When Pb7Ge4Si in P3m1, #156 is calculated with HSE06, the ΔE_f is 0.35 eV atom⁻¹.
We ran BLYP on BaLaPt2Zn2 in P-3m1 and found that its lowest zone-center optical phonon frequency (negative if imaginary) is 51.67 1/cm.
We ran r²SCAN on MnGe in P6/mmm, #191 and found that its net magnetic moment μ is 1.10 μB/atom. Experiment gives MnGe (B20, P213) a saturation moment per atom of 0.95 μB (in a saturating field, 5 K, approximate; field-induced technical saturation above about 13 T, helimagnet, magnetization curves).
We ran r2SCAN+D3(BJ)-ATM on Cs6OTe2 in Fm-3m, #225 and found that its electron effective mass m* is 0.38 m_e.